Calculated properties

Ga2Se3 (010) (Cc) deposited on SiC2N4 (110) (Pn-3m) by r2SCAN+rVV10 with HSE06 band edges → valence offset (film less substrate) 0.71 eV, conduction offset (film less substrate) -2.80 eV
CdO (100) (Fm-3m) deposited on SnO (001) (P4/nmm) by r2SCAN+rVV10 with HSE06 band edges → valence offset (film less substrate) -0.93 eV, conduction offset (film less substrate) -0.29 eV